amorphous InGaZnO4 of low density (5.24 g/cm³), O atom (bonded to 2 In and 2 Zn; 3.82 Å from the defect) at an O vacancy (charge 0; the missing O was bonded to 1 In, 1 Ga and 1 Zn; nearest metals Ga at 1.5 Å, In at 1.9 Å, Zn at 3.0 Å, Zn at 3.4 Å and Zn at 3.7 Å); r2SCAN (remark: not checked against measurements; a learned potential made the glass; with the core hole its sign may differ); initial-state O 1s binding-energy shift (relative to its element's mean in the defect-free film): -0.05 eV; initial-state O 1s binding-energy shift (relative to the same atom without the defect): 0.06 eV